Calculated properties

Q: What does HSE06 on r²SCAN geometries give for a Zn atom (bonded to 4 O and 1 H; to 5 O without the defect; 2.02 Å from the defect) at an O vacancy holding two H (charge +2; as one H on metal and a hydroxyl; the missing O was bonded to 2 In and 2 Zn; nearest metals Zn at 1.9 Å, Zn at 2.0 Å, In at 2.3 Å, In at 2.7 Å and Ga at 3.5 Å) in low-density a-InGaZnO4 (ρ = 5.24 g/cm³) (remark: such values missed their lab check; a learned potential made the glass)?
A: The ⁶⁷Zn NQCC (C_Q) is 39.8 MHz.